Q: What does DD-RSH-CAM give for the H$_{As}$ defect in Al$_4$Sb$_3$As (#215) (ordered phase of the alloy) (remark: spin-orbit coupling matters here, and is left out)?
A: The (0/2+) thermodynamic transition level above the valence band edge is 0.54 eV and the (0/2+) thermodynamic transition level below the conduction band edge is 0.93 eV.

Task: estimate the DD-PBE0 on r2SCAN geometries result for Rh interstitial in a-TeO$_2$ (average of the lowest-energy sites of the cells) (remark: not checked against measurements; a learned potential made the glass).
Answer: (+/3+) thermodynamic transition level above the valence band edge 1.92 eV and (−/+) thermodynamic transition level above the valence band edge 2.43 eV

Task: estimate the HSE06 hybrid DFT result for the (Ca$_{Ga}$–P$_{N}$) defect complex in gallium nitride (GaN) (M$_{tot}$ = 1 μ_B at q = 0, M$_{tot}$ = 0 μ_B at q = -1) (remark: the pair isn't bound at some charges).
Answer: (−/0) thermodynamic transition level above the valence band edge 1.10 eV and (−/0) thermodynamic transition level below the conduction band edge 2.11 eV

Q: What does HSE06 hybrid DFT give for the Sb$_{Hf}$ defect in hafnium zirconium oxide (HfZrO$_4$) (#7) (total magnetic moment 1 μB for q = -2 and 0 μB for q = -3, metastable configuration at q = -3) (remark: one charge is never the lowest (negative U); the same atoms are lower as another defect)?
A: The (3−/2−) thermodynamic transition level above the valence band edge is 4.95 eV and the (3−/2−) thermodynamic transition level below the conduction band edge is 0.67 eV.

Task: estimate the r2SCAN meta-GGA result for Ca on Hf's site next to a vacancy of O in monoclinic HfO2 (P21/c) (on the O site with 3 Hf neighbours at a mean 2.08 Å, net spin 1 μB at charge +1 and 0 μB at charge 0) (remark: one charge is never the lowest (negative U); one charge would lose its carrier to a band; this method missed its lab check).
Answer: (0/+) thermodynamic transition level above the valence band edge -0.06 eV and (0/+) thermodynamic transition level below the conduction band edge 4.65 eV

Task: estimate the r2SCAN+rVV10 with HSE06 band edges result for the Al$_{i}$ defect in antimonselite (Sb$_2$Se$_3$) (remark: a lower state may be missing).
Answer: (+/3+) thermodynamic transition level above the valence band edge 0.72 eV and (+/3+) thermodynamic transition level below the conduction band edge 0.69 eV

Task: estimate the r2SCAN+rVV10 with HSE06 band edges + a hydrogenic model with r2SCAN's band mass result for P on S's site in Ge4Se3S (P-1) (an ordered alloy) (remark: this method missed its lab check).
Answer: (−/0) thermodynamic transition level above the valence band edge 0.04 eV and (−/0) thermodynamic transition level below the conduction band edge 1.41 eV

Q: What does r2SCAN meta-GGA give for the V$_{Ge}$ defect in α-quartz GeO$_2$ (total magnetic moment 0 μB for q = 0 and 1 μB for q = -1, metastable configuration at q = 0) (remark: it has rearranged away from the named sites; one charge is never the lowest (negative U); this method missed its lab check)?
A: The (−/0) thermodynamic transition level above the valence band edge is 2.57 eV and the (−/0) thermodynamic transition level below the conduction band edge is 1.65 eV.

Task: estimate the DD-r2SCAN result for the (Si$_{Ga}$–Si$_{Ga}$) defect complex in gallium phosphide (GaP) (most stable configuration of each charge state) (remark: not checked against measurements).
Answer: (0/+) thermodynamic transition level above the valence band edge 2.06 eV, dε(+1/0)/dP, referenced to the VBM 4 meV/GPa and pressure coefficient of E$_C$ − ε(+1/0) -22 meV/GPa

Q: What does r2SCAN+rVV10 give for free-standing 2H-WSe$_2$ monolayer with As at the W site (remark: such values missed their lab check)?
A: The (0/+) thermodynamic transition level above the valence band edge is 0.00 eV, the (0/+) thermodynamic transition level below the conduction band edge is 1.70 eV, the ε(+1/0) − E$_{vac}$ is -5.34 eV, the (−/0) thermodynamic transition level above the valence band edge is 0.93 eV, the (−/0) thermodynamic transition level below the conduction band edge is 0.77 eV and the ε(0/-1) − E$_{vac}$ is -4.41 eV.

Task: estimate the r2SCAN meta-GGA result for the (F$_{O}$–P$_{Si}$) defect complex in sinoite (Si$_2$N$_2$O) (most stable configuration of each charge state) (remark: not checked against measurements).
Answer: (2−/0) thermodynamic transition level above the valence band edge 4.53 eV, dε(0/-2)/dP, referenced to the VBM 37 meV/GPa and pressure coefficient of E$_C$ − ε(0/-2) 30 meV/GPa

In the lab, Al2O3 (phase not stated) shows a defect level above the valence band of 0.7 eV (for Mg, acceptor, Al site, hole emission energy, thermal annealing kinetics). In the lab, Al2O3 (sapphire, R-3c) shows a defect level above the valence band of 0.7 eV (single crystal, for Mg, 220 to 300 K, acceptor, thermal energy to free trapped hole, compensated crystals after UV excitation, thermal recombination kinetics).
Q: What does HISS give for the Mg$_{Al}$ defect in theta-Al$_2$O$_3$ (#12) (Al site with 6 O ligands, mean bond length 1.93 Å, net spin moment 1 μB when the charge is 0 and 0 μB when it is -1) (remark: this method missed its lab check)?
A: The (−/0) thermodynamic transition level above the valence band edge is 1.16 eV and the (−/0) thermodynamic transition level below the conduction band edge is 6.68 eV.

Q: What does r2SCAN meta-GGA give for the (C$_{Si}$–Ti$_{Si}$) defect complex in β-Si$_3$N$_4$ (total magnetic moment 0 μB for q = 0 and 1 μB for q = -1, metastable configuration at q = 0) (remark: this method missed its lab check)?
A: The (−/0) thermodynamic transition level above the valence band edge is 2.74 eV and the (−/0) thermodynamic transition level below the conduction band edge is 2.25 eV.

Q: What does r2SCAN meta-GGA give for the Re$_{Si}$ defect in zinc-blende SiGe (ordered alloy, lowest-energy configuration for each charge state) (remark: one charge would lose its carrier to a band; not checked against measurements)?
A: The (0/+) thermodynamic transition level above the valence band edge is -0.10 eV, the dε(+1/0)/dP, referenced to the VBM is -9 meV/GPa and the pressure coefficient of E$_C$ − ε(+1/0) is -8 meV/GPa.

Task: estimate the HISS result for the (C$_{N}$–V$_{Al}$) defect complex in aluminum nitride (AlN) (total magnetic moment 0 μB for q = -2 and 1 μB for q = -3, metastable configuration at q = -2) (remark: the pair isn't bound at some charges; this method missed its lab check).
Answer: (3−/2−) thermodynamic transition level above the valence band edge 3.52 eV and (3−/2−) thermodynamic transition level below the conduction band edge 3.10 eV

Task: estimate the r2SCAN meta-GGA result for the (O$_{As}$–V$_{Al}$) defect complex in aluminum arsenide (AlAs) (most stable configuration of each charge state) (remark: the spin is unsure; not checked against measurements).
Answer: (−/0) thermodynamic transition level above the valence band edge 0.54 eV, dε(0/-1)/dP, referenced to the VBM -13 meV/GPa and pressure coefficient of E$_C$ − ε(0/-1) -7 meV/GPa

Task: estimate the HSEsol result for S on As's site next to a vacancy of Ga in CuAu-I ordered InGaAs2 (P-4m2) (an ordered alloy, in its lowest form at each charge) (remark: not checked against measurements).
Answer: (−/0) thermodynamic transition level above the valence band edge 0.02 eV, dε(0/-1)/dP, referenced to the VBM -5 meV/GPa and pressure coefficient of E$_C$ − ε(0/-1) 101 meV/GPa

Measurements on Si (Fd-3m) find a defect level below the conduction band of 0.35 eV (for Tc, donor).
Task: estimate the DD-r2SCAN result for Tc on Si's site in diamond cubic Si (Fd-3m) (net spin 2 μB at charge +1 and 1 μB at charge 0).
Answer: (0/+) thermodynamic transition level above the valence band edge 0.05 eV and (0/+) thermodynamic transition level below the conduction band edge 1.10 eV

Task: estimate the HSE06 hybrid DFT result for the (Mg$_{Al}$–Si$_{Al}$) defect complex in rhombohedral LaAlO$_3$ (#167) (most stable configuration of each charge state) (remark: not checked against measurements).
Answer: (+/2+) thermodynamic transition level above the valence band edge 0.12 eV

Task: estimate the r2SCAN meta-GGA result for the Sc$_{Ce}$ defect in ceria (CeO$_2$) (#225) (M$_{tot}$ = 1 μ_B at q = 0, M$_{tot}$ = 0 μ_B at q = -1) (remark: the host itself traps this carrier about as well; this method missed its lab check).
Answer: (−/0) thermodynamic transition level above the valence band edge 0.19 eV and (−/0) thermodynamic transition level below the conduction band edge 2.04 eV

Task: estimate the r2SCAN+rVV10 with HSE06 band edges + a hydrogenic model with r2SCAN's band mass result for interstitial Au in rhombohedral Bi2Se3 (R-3m) (remark: a lower state may be missing; spin-orbit coupling matters here, and is left out; less sure for a partly filled d or f shell; this method missed its lab check).
Answer: (0/+) thermodynamic transition level above the valence band edge 0.81 eV and (0/+) thermodynamic transition level below the conduction band edge 0.00 eV

Task: estimate the G₀W₀@r2SCAN + r2SCAN relaxation energies result for the As$_{i}$ defect in Zn$_4$SeS$_3$ (#215) (ordered phase of the alloy) (remark: a lower state may be missing; the host's gap may be too narrow; not converged with the cell's size; not checked against measurements).
Answer: (0/+) thermodynamic transition level above the valence band edge 1.64 eV and (−/0) thermodynamic transition level above the valence band edge 2.41 eV

Task: estimate the HSE06 hybrid DFT result for Rh on Zr's site in ZrSiO4 (I41/amd) (remark: less sure for a partly filled d or f shell; the host's gap may be too narrow).
Answer: (0/+) thermodynamic transition level above the valence band edge 0.56 eV, (0/+) thermodynamic transition level below the conduction band edge 5.90 eV, (−/0) thermodynamic transition level above the valence band edge 1.69 eV, (−/0) thermodynamic transition level below the conduction band edge 4.77 eV, (2−/−) thermodynamic transition level above the valence band edge 4.10 eV and (2−/−) thermodynamic transition level below the conduction band edge 2.36 eV

Task: estimate the r2SCAN with HSE06 band edges result for the Ag$_{i}$ defect in dysprosium oxide (Dy$_2$O$_3$) (#206) (remark: a lower state may be missing; less sure for a partly filled d or f shell; the carriers may be the host's own; the host's gap may be too narrow).
Answer: (+/2+) thermodynamic transition level above the valence band edge 1.06 eV and (+/2+) thermodynamic transition level below the conduction band edge 4.39 eV